First-principles data

NbOsAs (niobium osmium arsenide) (No. 216) by GAM => Voigt–Reuss–Hill shear modulus 69.99 GPa, VRH Young's modulus 186.1 GPa, elastic stiffness coefficient c11 251.5 GPa, elastic stiffness coefficient c12 147.1 GPa, elastic stiffness coefficient c44 85.17 GPa
K3La2TbS6 (potassium lanthanum terbium sulfide) (No. 12) by DFT (PBEsol) => Voigt–Reuss–Hill shear modulus 24.97 GPa, VRH Young's modulus 62.44 GPa, max. Γ phonon freq. (computed cell) 250.1 1/cm, maximum atom-resolved spin moment 5.860 μ_B, E_mix (ref. KTbS2 and KLaS2, both R-3m) 5.099 meV per atom, Poisson's ratio (Voigt–Reuss–Hill average) 0.250